First-principles data

Task: estimate the SevenNet-0 (machine-learned potential) result for PdCoNi5AgIn4 [Pmm2].
Answer: max. Γ phonon freq. (computed cell) 246.5 cm-1

Task: estimate the MACE-MPA-0 (machine-learned potential) result for Ag1 Bi1 Cr1 Mo1 O8 [I-4, no. 82].
Answer: max. Γ phonon freq. (computed cell) 834.1 cm-1 and mixing energy relative to AgBiCr2O8 and AgBiMo2O8 in the I-4 structure -5.731 meV/atom

Task: estimate the GGA-PBE result for Mg4Sn3SiN8 [P3m1].
Answer: max. Γ phonon freq. (computed cell) 910.8 cm-1 and mixing energy relative to MgSiN2 and MgSnN2 in the P3m1 structure -4.863 meV/atom

Task: estimate the GGA-PBE result for lithium indium gallium oxide (Li2InGaO4) [P-3m1, no. 164].
Answer: max. Γ phonon freq. (computed cell) 904.5 cm-1

Q: What does r²SCAN give for Al1 In2 N8 Sc3 Y2 [Pmm2, no. 25]?
A: The max. Γ phonon freq. (computed cell) is 675.6 cm-1.

Q: What does PET-OMAD-S (machine-learned potential) give for K5AuAsP [P63mc]?
A: The max. Γ phonon freq. (computed cell) is 327.1 cm-1 and the mixing energy relative to K5AuAs2 and K5AuP2 in the P63/mmc structure is -0.198 meV/atom.

Task: estimate the SevenNet-0 (machine-learned potential) result for AlGa3O6 [Cm].
Answer: max. Γ phonon freq. (computed cell) 722.0 cm-1 and mixing energy relative to Ga2O3 and Al2O3 in the C2/m structure -2.415 meV/atom

Q: What does PET-OMat-S (machine-learned potential) give for tantalum chromium niobium carbide (Ta2Cr3NbC6) [Pmmm, no. 47]?
A: The max. Γ phonon freq. (computed cell) is 711.9 cm-1 and the mixing energy relative to Ta5NbC6 and Cr5NbC6 in the Pmmm structure is 55.46 meV/atom.